DFT results

We ran r2SCAN on GaAl7N8 (Cm, No. 8) (remark: signs depend on the cell's orientation) and found that its d11 is -4.5 pC/N, its d12 is 1.9 pC/N, its d13 is 1.9 pC/N, its d15 is 0.0 pC/N, its d24 is 0.1 pC/N and its d26 is 2.6 pC/N.

We ran r2SCAN+rVV10 and r2SCAN on Ag2CdSiSe3S (Cm, No. 8) (remark: signs depend on the cell's orientation) and found that its d11 is 0.9 pC/N, its d12 is -0.9 pC/N, its d13 is 0.1 pC/N, its d15 is -17.0 pC/N, its d24 is 17.9 pC/N and its d26 is 0.8 pC/N.

We ran r2SCAN+U and HSE06 on GaCrMoO6 (P4_2nm, No. 102) (remark: signs depend on the cell's orientation) and found that its d15 is -4.7 pC/N, its d31 is -0.8 pC/N and its d33 is 0.4 pC/N.

When SrCaB5O9Cl·H2O (P1) is calculated with r2SCAN (remark: signs depend on the cell's orientation), the d31 is -1.8 pC/N, the d32 is -1.3 pC/N, the d33 is 6.8 pC/N, the d34 is -4.2 pC/N, the d35 is 2.2 pC/N and the d36 is -1.2 pC/N.

We ran r2SCAN+U and PBEsol+U on SrFeIrO6 (P312, No. 149) (remark: signs depend on the cell's orientation) and found that its d14 is -17.3 pC/N and its d22 is -5.9 pC/N.

When RbCu2TaSe4 (Ama2, No. 40) is calculated with r2SCAN+rVV10 and r2SCAN (remark: signs depend on the cell's orientation), the d15 is 14.8 pC/N, the d24 is 1.3 pC/N, the d31 is 0.7 pC/N, the d32 is -0.7 pC/N and the d33 is 1.1 pC/N.

We ran r2SCAN+rVV10 and r2SCAN on Ba2TeSe5 (Cm, No. 8) (remark: signs depend on the cell's orientation) and found that its d11 is -1.5 pC/N, its d12 is 0.2 pC/N, its d13 is 1.5 pC/N, its d15 is 3.7 pC/N, its d24 is -6.5 pC/N and its d26 is -0.1 pC/N.

We ran r2SCAN on ZnAlPS (R3m, No. 160) (remark: signs depend on the cell's orientation) and found that its d15 is 0.4 pC/N, its d22 is -0.2 pC/N, its d31 is 0.1 pC/N and its d33 is 1.3 pC/N.

When BaMnF5 (P2_12_12_1, No. 19) is calculated with r2SCAN+U and HSE06 (remark: signs depend on the cell's orientation), the d14 is 4.7 pC/N, the d25 is 0.5 pC/N and the d36 is 0.5 pC/N.

We ran r2SCAN on In2AlN3 (Cmc21) (remark: signs depend on the cell's orientation) and found that its d15 is 5.9 pC/N, its d24 is 5.5 pC/N, its d31 is 3.2 pC/N, its d32 is 3.4 pC/N and its d33 is -7.4 pC/N.

We ran r2SCAN on Ga4SnO7 (Pmn2_1, No. 31) (remark: signs depend on the cell's orientation) and found that its d15 is -7.2 pC/N, its d24 is -14.6 pC/N, its d31 is 1.8 pC/N, its d32 is -0.9 pC/N and its d33 is -15.3 pC/N.

We ran r2SCAN+rVV10 and r2SCAN on Zn2Sn2Sb3P (C2) (remark: signs depend on the cell's orientation) and found that its d34 is -1.0 pC/N and its d36 is -1.4 pC/N.

When V5W3O20 (P1, No. 1) is calculated with r2SCAN+U and HSE06 (remark: signs depend on the cell's orientation), the d31 is -3.8 pC/N, the d32 is 0.6 pC/N, the d33 is 3.1 pC/N, the d34 is -1.2 pC/N, the d35 is -0.2 pC/N and the d36 is 0.4 pC/N.

We ran r2SCAN+U and HSE06 on MgNiFe4O8 (R3m, No. 160) (remark: signs depend on the cell's orientation) and found that its d15 is -1.0 pC/N, its d22 is 1.3 pC/N, its d31 is -0.8 pC/N and its d33 is 1.9 pC/N.

We ran r2SCAN+rVV10 and r2SCAN on InSe3 (P1, No. 1) (remark: signs depend on the cell's orientation) and found that its d31 is 0.6 pC/N, its d32 is -2.5 pC/N, its d33 is -2.9 pC/N, its d34 is -2.7 pC/N, its d35 is -11.6 pC/N and its d36 is -2.6 pC/N.

When CaZnOS (Cmc2_1, No. 36) is calculated with r2SCAN (remark: signs depend on the cell's orientation), the d15 is -8.0 pC/N, the d24 is -9.1 pC/N, the d31 is -0.5 pC/N, the d32 is -3.4 pC/N and the d33 is 3.3 pC/N.